First-principles data

optB86b-vdW on r2SCAN geometries run on CuAl2 (I4/mcm), dissolved Os, rich limits set by the pure elements or spontaneous vacancies, ignoring other compounds (remark: the same calculation in r2SCAN missed its lab check) finished: activation energy for Al-vacancy-mediated diffusion at equilibrium under Cu-rich conditions, referenced to the most stable site = 2.92 eV, equilibrium activation energy for diffusion by the Al vacancy mechanism, relative to its most stable site (Al-rich limit) = 3.88 eV
PBEsol on r2SCAN geometries run on NbAl3 (I4/mmm), dissolved Mn, rich limits set by the pure elements or spontaneous vacancies, ignoring other compounds (remark: the same calculation in r2SCAN missed its lab check) finished: activation energy for Al-vacancy-mediated diffusion at equilibrium under Nb-rich conditions, referenced to the most stable site = 3.03 eV, equilibrium activation energy for diffusion by the Al vacancy mechanism, relative to its most stable site (Al-rich limit) = 5.18 eV
r²SCAN run on rhodium aluminide (RhAl) (#221), Sb solute, chemical potentials bounded by the elemental phases or spontaneous vacancy formation, competing compounds not considered (remark: this method missed its lab check; this route is in doubt) finished: activation energy for Al-vacancy-mediated diffusion at equilibrium under Rh-rich conditions, referenced to the most stable site = 1.62 eV, equilibrium activation energy for diffusion by the Al vacancy mechanism, relative to its most stable site (Al-rich limit) = 3.41 eV
RPBE on r2SCAN geometries run on Al3Ni2 (#164), Sc solute, chemical potentials bounded by the elemental phases or spontaneous vacancy formation, competing compounds not considered (remark: the same calculation in r2SCAN missed its lab check; this route is in doubt) finished: activation energy for Al-vacancy-mediated diffusion at equilibrium under Ni-rich conditions, referenced to the most stable site = 2.35 eV, equilibrium activation energy for diffusion by the Al vacancy mechanism, relative to its most stable site (Al-rich limit) = 3.34 eV
r²SCAN run on purple plague (AuAl2) (#225), V solute, chemical potentials bounded by the elemental phases or spontaneous vacancy formation, competing compounds not considered (remark: this method missed its lab check) finished: activation energy for Al-vacancy-mediated diffusion at equilibrium under Au-rich conditions, referenced to the most stable site = 2.01 eV, equilibrium activation energy for diffusion by the Al vacancy mechanism, relative to its most stable site (Al-rich limit) = 2.74 eV